Task: estimate the r2SCAN result for tetragonal Mo4 Si3 V1 (I4/mcm).
Answer: calculated E_gap 0.00 eV

Task: estimate the HSE06 result for orthorhombic As1 Li2 Na1 O4 (Pmn21).
Answer: calculated E_gap 6.16 eV

Q: What does HISS give for a (010) slab of Au1 Hf1 N1 (≈10-Å-thick layer with the outermost Au substituted by Cu, indices in the ordered crystal's lattice basis)?
A: The calculated E_gap is 0.00 eV.

Task: estimate the PBEsol result for the (11-20) surface of Pd2In3 (P-3m1) (9.1 Å film).
Answer: calculated E_gap 0.00 eV

Task: estimate the HSE12s result for a (001) slab of In2 Se1 (ca. 9 Å thick, outermost indium exchanged for lithium).
Answer: calculated E_gap 0.00 eV

Q: What does GW (G0W0@r²SCAN) give for α-cristobalite BeF2 (001) (P41212) (film 9.9 angstroms in thickness) (remark: doubtful)?
A: The calculated E_gap is 12.36 eV.

Task: estimate the r2SCAN result for orthorhombic Cd1 Hg2 Se1 Te2 (100) (Imm2) (film 6.8 angstroms in thickness).
Answer: calculated E_gap 0.97 eV

Task: estimate the HISS result for the (100) surface of Au3Ag5 (I-4m2) (10.2 Å film).
Answer: calculated E_gap 0.00 eV

Q: What does HSE06 give for orthorhombic C2 U1 W1 (001) (Pnma) (film 16.5 angstroms in thickness)?
A: The calculated E_gap is 0.00 eV.

Q: What does HSEsol give for monoclinic As1 Ru1 Sb1 (010) (P21/c) (film 12.8 angstroms in thickness)?
A: The calculated E_gap is 0.63 eV.

Task: estimate the HSE06 result for cubic Co1 Cs3 H6 (110) (Fm-3m) (film 9.3 angstroms in thickness).
Answer: calculated E_gap 2.62 eV

Task: estimate the r2SCAN result for a (10-10) film of CsMo3Te3 (about 9 Å thick, with K for the outermost Cs).
Answer: calculated E_gap 0.00 eV

Q: What does HSE06 give for the (010) surface of In4AlP2As3 (Cm) (4.2 Å film)?
A: The calculated E_gap is 2.40 eV.

Q: What does HSE06 give for monoclinic Ba6 F1 O5 (010) (C2/m) (film 17.4 angstroms in thickness)?
A: The calculated E_gap is 0.00 eV.

Task: estimate the LDA result for a nanosheet of monoclinic S1 Se1 Si1 (P21/c) (1 monolayer).
Answer: calculated E_gap 2.79 eV

Task: estimate the PBEsol result for tetragonal Ca1 Ge2 Pd4 (001) (P42/mnm) (film 9.6 angstroms in thickness).
Answer: calculated E_gap 0.00 eV

Task: estimate the r²SCAN0 result for monoclinic Au1 Ba4 P1 S1 Se1 (Pm).
Answer: calculated E_gap 1.72 eV

Q: What does GW (G0W0@HSE06) give for cubic Ba1 Hf1 O6 Pb1 Zr1 (F-43m)?
A: The calculated E_gap is 4.06 eV.

Q: What does HSE06 give for Ti2WB2 (P4/mbm)?
A: The calculated E_gap is 0.00 eV.

Task: estimate the PBEsol result for monoclinic Cd2 Cu1 Ga1 S4 (010) (Cm) (film 7.8 angstroms in thickness).
Answer: calculated E_gap 1.08 eV

Q: What does r²SCAN+rVV10 give for monoclinic O6 Pb1 Sn1 Sr2 (010) (P21/c) (film 11.8 angstroms in thickness)?
A: The calculated E_gap is 1.18 eV.

Q: What does vdW-DF-C09 give for rhombohedral Rh1 Ru5 (10-10) (R32) (film 4.0 angstroms in thickness)?
A: The calculated E_gap is 0.00 eV.

Task: estimate the HSE06 result for hexagonal Au1 In1 Sc1 (10-10) (P-62m) (film 11.0 angstroms in thickness).
Answer: calculated E_gap 0.00 eV

Q: What does r²SCAN+rVV10 give for cubic Cr1 F6 Na1 Rb2 (110) (Fm-3m) (film 5.9 angstroms in thickness)?
A: The calculated E_gap is 3.30 eV.